Simulation summary

RuMnO$_{4}$ [Pmmm]
functional: SevenNet-l3i5 (machine-learned potential)
lowest zone-centre optic mode frequency (negative when imaginary): 75.48 cm-1

PtZnSeTe [P4/mmm]
functional: PET-OMAD-S (machine-learned potential)
lowest zone-centre optic mode frequency (negative when imaginary): -52.35 cm-1

SnGeC14 [P-42m]
functional: GFN1-xTB (tight binding)
lowest zone-centre optic mode frequency (negative when imaginary): 183.4 cm-1

Al$_{3}$PAs$_{2}$ [P3m1]
functional: MACE-MPA-0 (machine-learned potential)
lowest zone-centre optic mode frequency (negative when imaginary): 73.94 cm-1

cubic rubidium cadmium fluoride
functional: vdW-DF
lowest zone-centre optic mode frequency (negative when imaginary): 43.72 cm-1

chalcopyrite AgAlS2 [I-42d]
functional: DFT (PBE)
lowest zone-centre optic mode frequency (negative when imaginary): 37.06 cm-1
ε$_{∞}$ (isotropic average): 5.791
zero-frequency electronic refractive index (directional average): 2.406
lab value: refractive index 2.3 (chalcopyrite)

CuTe (copper monotelluride), atomically thin sheet
functional: PET-OMAD-S (machine-learned potential)
lowest zone-centre optic mode frequency (negative when imaginary): 63.41 cm-1

Ca$_{2}$ZnO$_{2}$Cl$_{2}$ [I4/mmm], at a pressure of 10 GPa
functional: DFT (PBEsol)
lowest zone-centre optic mode frequency (negative when imaginary): 122.2 cm-1

InAlN$_{2}$ [Cm]
functional: PET-OMat-S (machine-learned potential)
lowest zone-centre optic mode frequency (negative when imaginary): 91.33 cm-1

Cu$_{4}$NH [P$\bar{4}$3m], lattice fixed to that of Cu$_{4}$NF
functional: DFT (PBEsol)
lowest zone-centre optic mode frequency (negative when imaginary): -41.22 cm-1

FeAsO$_{4}$ (ferric arsenate) [Cmcm]
functional: MACE-MPA-0 (machine-learned potential)
lowest zone-centre optic mode frequency (negative when imaginary): 124.5 cm-1

In$_{2}$GaAlSb$_{4}$ [Cm]
functional: SevenNet-0 (machine-learned potential)
lowest zone-centre optic mode frequency (negative when imaginary): 41.12 cm-1

YHf2Zr [P-6m2]
functional: PET-MAD-S 1.6 (machine-learned potential)
lowest zone-centre optic mode frequency (negative when imaginary): 55.71 cm-1

CoPt$_{3}$Ge$_{2}$Si$_{2}$ [Pm]
functional: MACE-MPA-0 (machine-learned potential)
lowest zone-centre optic mode frequency (negative when imaginary): 51.25 cm-1

HfZr$_{2}$VO$_{8}$ [C222]
functional: MACE-MPA-0 (machine-learned potential)
lowest zone-centre optic mode frequency (negative when imaginary): -62.92 cm-1

YScN$_{2}$ [P4/mmm], +2% axial strain along [110] at fixed cross-section
functional: DFT (PBEsol)
lowest zone-centre optic mode frequency (negative when imaginary): -175.0 cm-1

Cs$_{2}$AgAlCl$_{6}$ [Fm$\bar{3}$m]
functional: optB88-vdW
lowest zone-centre optic mode frequency (negative when imaginary): 58.46 cm-1

TiAlNb$_{5}$Ru$_{7}$ [Amm2]
functional: PET-OMat-S (machine-learned potential)
lowest zone-centre optic mode frequency (negative when imaginary): -57.18 cm-1

Hf$_{2}$GeSn [R3m]
functional: DFT (PBE)
lowest zone-centre optic mode frequency (negative when imaginary): 92.05 cm-1

hcp palladium [P6$_{3}$/mmc]
functional: PET-OMat-S (machine-learned potential)
lowest zone-centre optic mode frequency (negative when imaginary): 71.39 cm-1

MoSe$_{2}$ (molybdenum diselenide), atomically thin sheet, ε$_{biax}$ = -2% in plane
functional: r2SCAN meta-GGA
lowest zone-centre optic mode frequency (negative when imaginary): 169.8 cm-1

GeSiN$_{2}$O [Cm]
functional: DFT (PBEsol)
lowest zone-centre optic mode frequency (negative when imaginary): 208.5 cm-1

SiO2 [Fd-3m], -2.4% uniaxial strain along [111]
functional: Vashishta (force field)
lowest zone-centre optic mode frequency (negative when imaginary): -167.5 cm-1

RuTeSe [Pmn2$_{1}$]
functional: DFT (PBEsol)
lowest zone-centre optic mode frequency (negative when imaginary): 109.5 cm-1

CuAl$_{5}$ [P$\bar{3}$m1], uniaxial [0001] strain of -1.5%
functional: r2SCAN meta-GGA
lowest zone-centre optic mode frequency (negative when imaginary): 29.09 cm-1

Ba$_{3}$ZrSn$_{2}$O$_{9}$ [Cmmm]
functional: SevenNet-0 (machine-learned potential)
lowest zone-centre optic mode frequency (negative when imaginary): 77.06 cm-1

TaVN$_{2}$ [Pmm2], uniaxial [100] strain of -2%
functional: DFT (PBE)
lowest zone-centre optic mode frequency (negative when imaginary): 235.3 cm-1

ZrSiS$_{4}$ [Cmmm]
functional: DFT-LDA
lowest zone-centre optic mode frequency (negative when imaginary): -34.71 cm-1

C, sheet, +4.8% uniaxial strain in its plane, at right angles to a shortest lattice vector
functional: PET-OMAD-S (machine-learned potential)
lowest zone-centre optic mode frequency (negative when imaginary): 885.0 cm-1

Fe$_{2}$CoNi [Amm2]
functional: MACE-MPA-0 (machine-learned potential)
remark: doubtful: it relaxed to a cell whose proportions differ from the given one's by over 8%
lowest zone-centre optic mode frequency (negative when imaginary): 115.9 cm-1

defect chalcopyrite CdGa2Se4 [I-4]
functional: DFT (PBE)
lowest zone-centre optic mode frequency (negative when imaginary): 62.26 cm-1
ε$_{∞}$ (isotropic average): 7.450
zero-frequency electronic refractive index (directional average): 2.729
lab value: electronic permittivity 6.7 (in the basal plane)

Li$_{2}$Sn [Fm$\bar{3}$m]
functional: vdW-DF-C09
lowest zone-centre optic mode frequency (negative when imaginary): 297.6 cm-1